Calculations on Sr vacancy in Sr9Cu2Zn4O14 in C2/m (site 4i at 0.19 0 0.07) with HSE06 (remark: further charges may be stable) yield a (-/2-) thermodynamic transition level above the valence band edge of 1.06 eV and a (-/2-) thermodynamic transition level below the conduction band edge of 2.57 eV.